According to r2SCAN meta-GGA, Co substituting for Al at the Σ5 (310)[001] symmetric tilt grain boundary in IrAl with the CsCl structure (substituting for Al 2.0 Å from the boundary plane, one solute atom per 0.85 nm²) (remark: not checked against measurements) has an impurity segregation energy with respect to a substitutional lattice site in bulk IrAl (negative if bound) of 0.43 eV.